tetragonal NiMo₄Ti₅ (space group P4/mmm) / HSE06 / density of states within about 0.2 eV of the Fermi level: 1.005 states/eV per atom